## CoTi2S4 [P-3m1]
DFT (r2SCAN) results
volume: 17 Å³/atom

## NiB32As32 [#215]
DFT (r2SCAN) results
volume: 14 Å³/atom